Simulation summary

Ru(0001) surface with a 1/4 ML p(2×2) oxygen adlayer in hcp hollow sites, surface Ru atom (bonded to H and 9 Ru; 1.2 Å below the adsorbate-free surface's top heavy atom) beside intact adsorbed NEt3, surface concentration Γ = 0.99 nm⁻²
functional: RPBE ΔSCF on r²SCAN+rVV10 geometries
remark: its lab check passed, but had no case like this
core-level Ru 3d5/2 binding energy (from the Fermi level, calibrated to one measured line): 279.56 eV
core-level Ru 3d5/2 binding-energy shift (relative to the substrate's own line): -0.43 eV